Computed values

the decomposition of surface-bound MoOF₂ to surface-bound MoF₂ and oxygen adatom on Mo(321) was studied in harmonic transition-state theory on optB88-vdW//rev-vdW-DF2 (remark: the same calculation in rev-vdW-DF2 missed its lab check on barriers), where its log10 kf(200 °C) in s⁻¹ equals 7.4, its log10 kf(300 °C) in s⁻¹ equals 8.4, its log10 kf(400 °C) in s⁻¹ equals 9.0 and its log10 of the reverse rate constant in s⁻¹ at 300 °C, per site at unit coverages equals 6.5.
HF* + * → F* + H* on Ru(0001), with * a surface site was studied in harmonic transition-state theory on rev-vdW-DF2 (remark: this method missed its lab check on barriers), where its log10 kf(200 °C) in s⁻¹ equals 9.7, its log10 kf(300 °C) in s⁻¹ equals 10.1, its log10 kf(400 °C) in s⁻¹ equals 10.3, its log10 of the reverse rate constant in s⁻¹ at 300 °C, per site at unit coverages equals 3.9 and its log10 γ at 300 °C, γ = reaction probability per gas-surface collision equals -2.1.